Simulation summary

RPBE//rev-vdW-DF2 run on reaction 5/2 Mo3Si(s) + Si2H6(g) → 3/2 Mo5Si3(s) + 3 H2(g) (remark: not checked against measurements) finished: ΔE_elec of reaction = -1.63 eV, Gibbs free energy change at 200 °C for gaseous reactants and products each at 1 bar = -2.65 eV, Gibbs free energy change at 300 °C for gaseous reactants and products each at 1 bar = -2.83 eV, Gibbs free energy change at 400 °C for gaseous reactants and products each at 1 bar = -3.03 eV
r²SCAN+rVV10//rev-vdW-DF2 run on reaction MoOCl4(g) + 3/2 N2H4(g) → Mo(s) + 3/2 N2(g) + 4 HCl(g) + H2O(g) (remark: this method missed its lab check, putting depositions too far uphill) finished: ΔE_elec of reaction = 0.60 eV, Gibbs free energy change at 200 °C for gaseous reactants and products each at 1 bar = -2.55 eV, Gibbs free energy change at 300 °C for gaseous reactants and products each at 1 bar = -3.10 eV, Gibbs free energy change at 400 °C for gaseous reactants and products each at 1 bar = -3.64 eV
r²SCAN+rVV10//rev-vdW-DF2 run on reaction 1/2 [RhCl(PF3)2]2(g) + 1/2 HCOOH(g) → Rh(s) + 2 PF3(g) + 1/2 CO2(g) + HCl(g) (remark: this method missed its lab check, putting depositions too far uphill) finished: ΔE_elec of reaction = 1.66 eV, Gibbs free energy change at 200 °C for gaseous reactants and products each at 1 bar = -0.38 eV, Gibbs free energy change at 300 °C for gaseous reactants and products each at 1 bar = -0.75 eV, Gibbs free energy change at 400 °C for gaseous reactants and products each at 1 bar = -1.12 eV
rev-vdW-DF2 run on reaction 3 Rh(CH2CHCH2)3(g) + 8 SiH2I2(g) → Rh3Si4(s) + 4 SiI4(g) + 9 CH3CHCH2(g) + 7/2 H2(g) (remark: this method missed its lab check, putting depositions too far uphill) finished: ΔE_elec of reaction = -11.45 eV, Gibbs free energy change at 200 °C for gaseous reactants and products each at 1 bar = -14.78 eV, Gibbs free energy change at 300 °C for gaseous reactants and products each at 1 bar = -15.55 eV, Gibbs free energy change at 400 °C for gaseous reactants and products each at 1 bar = -16.31 eV
rev-vdW-DF2 run on the reaction 3/2 MoSi2(s) + MoOCl4(g) → 1/2 Mo5Si3(s) + 1/2 SiO2(s) + SiCl4(g) (remark: this method missed its lab check, putting depositions too far uphill) finished: ΔE_elec of reaction = -3.50 eV, Gibbs free energy change at 200 °C for gaseous reactants and products each at 1 bar = -3.35 eV, Gibbs free energy change at 300 °C for gaseous reactants and products each at 1 bar = -3.32 eV, Gibbs free energy change at 400 °C for gaseous reactants and products each at 1 bar = -3.30 eV
optB88-vdW//rev-vdW-DF2 run on reaction 3 Al(C2H5)3(g) + RhF6(g) → RhAl(s) + 2 AlF3(g) + 9 C2H4(g) + 9/2 H2(g) (remark: this method missed its lab check, putting depositions too far uphill) finished: ΔE_elec of reaction = -8.98 eV, Gibbs free energy change at 200 °C for gaseous reactants and products each at 1 bar = -17.45 eV, Gibbs free energy change at 300 °C for gaseous reactants and products each at 1 bar = -18.94 eV, Gibbs free energy change at 400 °C for gaseous reactants and products each at 1 bar = -20.42 eV
r²SCAN+rVV10//rev-vdW-DF2 run on reaction 7/3 IrAl(s) + IrCl(CO)3(g) → Al2O3(s) + 1/3 AlCl3(s) + 10/3 Ir(s) + 3 C(s) (remark: this method missed its lab check, putting depositions too far uphill) finished: ΔE_elec of reaction = -9.87 eV, Gibbs free energy change at 200 °C for gaseous reactants and products each at 1 bar = -8.20 eV, Gibbs free energy change at 300 °C for gaseous reactants and products each at 1 bar = -7.87 eV, Gibbs free energy change at 400 °C for gaseous reactants and products each at 1 bar = -7.54 eV
RPBE//rev-vdW-DF2 run on reaction 5 Ta(CH3)3Cl2(g) + 32 SiHCl3(g) → Ta5Si3(s) + 15 SiCl3CH3(g) + 14 SiCl4(g) + 27/2 H2(g) + 5 HCl(g) (remark: this method missed its lab check, putting depositions too far uphill) finished: ΔE_elec of reaction = -9.56 eV, Gibbs free energy change at 200 °C for gaseous reactants and products each at 1 bar = -12.84 eV, Gibbs free energy change at 300 °C for gaseous reactants and products each at 1 bar = -13.47 eV, Gibbs free energy change at 400 °C for gaseous reactants and products each at 1 bar = -14.10 eV
rev-vdW-DF2 run on reaction 2 RuCp2(g) + 3 SiHCl3(g) + 13 H2(g) → Ru2Si3(s) + 10 C2H4(g) + 9 HCl(g) (remark: this method missed its lab check, putting depositions too far uphill) finished: ΔE_elec of reaction = 3.26 eV, Gibbs free energy change at 200 °C for gaseous reactants and products each at 1 bar = 2.12 eV, Gibbs free energy change at 300 °C for gaseous reactants and products each at 1 bar = 1.60 eV, Gibbs free energy change at 400 °C for gaseous reactants and products each at 1 bar = 1.12 eV
rev-vdW-DF2 run on reaction 6 Al(N(CH3)2)3(g) + 1/2 [ScI3]2(g) → Al3Sc(s) + 3 AlI(g) + 18 CH3NCH2(g) + 9 H2(g) (remark: this method missed its lab check, putting depositions too far uphill) finished: ΔE_elec of reaction = 30.61 eV, Gibbs free energy change at 200 °C for gaseous reactants and products each at 1 bar = 10.37 eV, Gibbs free energy change at 300 °C for gaseous reactants and products each at 1 bar = 6.84 eV, Gibbs free energy change at 400 °C for gaseous reactants and products each at 1 bar = 3.30 eV
optB88-vdW//rev-vdW-DF2 run on the reaction Ru(tmm)(CO)3(g) + 7 N2O(g) → Ru(s) + 3 CO2(g) + 4 CO(g) + 3 H2(g) + 7 N2(g), tmm: trimethylenemethane (remark: this method missed its lab check, putting depositions too far uphill) finished: ΔE_elec of reaction = -13.03 eV, Gibbs free energy change at 200 °C for gaseous reactants and products each at 1 bar = -20.14 eV, Gibbs free energy change at 300 °C for gaseous reactants and products each at 1 bar = -21.41 eV, Gibbs free energy change at 400 °C for gaseous reactants and products each at 1 bar = -22.68 eV
RPBE//rev-vdW-DF2 run on deposition of one formula unit of solid Ir4Si5 from the gaseous precursors 4 IrF6 + 11 SiH3CH3 with 6 SiF4 + 11 H2 + 11 CH4 as gaseous by-products (remark: this method missed its lab check, putting depositions too far uphill) finished: ΔE_elec of reaction = -61.05 eV, Gibbs free energy change at 200 °C for gaseous reactants and products each at 1 bar = -66.83 eV, Gibbs free energy change at 300 °C for gaseous reactants and products each at 1 bar = -68.06 eV, Gibbs free energy change at 400 °C for gaseous reactants and products each at 1 bar = -69.30 eV